Computed values

Formula & Space group & Theory & Remark & Formation energy from the elements [eV/atom] & measured \\
\hline
AgPtO$_2$ & C2/m & r2SCAN+rVV10 & - & -0.5 & - \\
Fe$_9$WVTi & R3m & PET-OMat-S (machine-learned potential) & - & 0.0 & - \\
SnPtMg$_4$ & R$\bar{3}$m & HSE & - & -0.4 & - \\
ZrLa$_2$CaO$_6$ & P2$_1$/c & r2SCAN+D3(BJ)-ATM & - & -3.7 & - \\
Ga$_3$AlAg$_4$Te$_8$ & P1 & GGA-PBEsol & - & -0.2 & - \\
HgCdSSe & P3m1 & LDA & - & -0.4 & - \\
Al$_5$Cu$_4$Co & C2/m & MACE-MPA-0 (machine-learned potential) & - & -0.3 & - \\
CsIBr & Cm & r2SCAN+D3(BJ)-ATM+SOC & - & -1.5 & - \\
Sc$_4$Sb$_3$S & Cmmm & HSE & - & -1.3 & - \\
Al3GaSe4TeS & Pm & PET-OMat-S+D3(BJ) (machine-learned potential) & - & -0.7 & - \\
Al$_{10}$AsP$_7$Sb$_2$ & Pm & GGA-PBEsol & - & -0.3 & - \\
CsLaIn$_{2}$I$_{6}$ (cesium lanthanum indium iodide) & R3 & r2SCAN+rVV10 & doubtful: it includes the strain energy of another functional's geometry & -1.4 & - \\
VMg$_2$O$_4$ & Fd$\bar{3}$m & r²SCAN & - & -2.9 & - \\
Al$_6$CuNi$_3$ & P3m1 & r2SCAN+rVV10 & - & -0.5 & - \\
CoAgRb$_2$Cl$_6$ & P$\bar{3}$m1 & HSE & - & -1.3 & - \\
TaCrAlC & P-6m2 & HSE & doubtful: it includes the strain energy of another functional's geometry & -0.3 & - \\
InGa5Se2S4 & Cm & LDA & doubtful: it includes the strain energy of another functional's geometry & -0.6 & - \\
Nb$_4$Hf$_2$C$_3$ & C2/m & HSE & - & -0.7 & - \\
WNb$_2$Ge$_2$ & P4/mbm & HSE & - & -0.3 & - \\
Heusler Rh2CuSn & Fm-3m & PET-OMat-S (machine-learned potential) & - & -0.3 & - \\
GaNiAg$_2$F$_8$ & Cmmm & r²SCAN & - & -2.0 & - \\
CoCuS$_2$ & R$\bar{3}$m & r2SCAN+rVV10 & - & -0.5 & - \\
Al$_2$B$_5$N$_7$ & C2 & r²SCAN & - & -1.2 & - \\
Al$_2$SrTe$_4$ & P4/nbm & GGA-PBEsol & - & -0.8 & - \\
MgBaSeSO$_8$ & R3 & HSE & - & -1.9 & - \\
zirconium orthogermanate & P4/nbm & SCAN & doubtful: it includes the strain energy of another functional's geometry & -2.8 & - \\
NbZrHf$_2$N$_4$ & R$\bar{3}$m & PET-OMat-S (machine-learned potential) & - & -1.6 & - \\
CaBa$_2$SeO$_6$ & Fm$\bar{3}$m & GGA-PBEsol & - & -2.3 & - \\
Pd$_4$Ti$_3$Sb$_4$ & I$\bar{4}$2m & LDA & doubtful: it includes the strain energy of another functional's geometry & -0.6 & - \\
VTi$_3$B$_4$ & Cm & GGA-PBEsol & doubtful: it relaxed to a cell whose proportions differ from the given one's by over 8% & -0.9 & - \\
monazite-type calcium selenate & - & GGA-PBEsol & - & -1.7 & CaSeO4 (phase not stated): formation enthalpy = -1120 kJ/mol \\
NiCoAs & P$\bar{6}$2m & GGA-PBEsol & - & -0.2 & - \\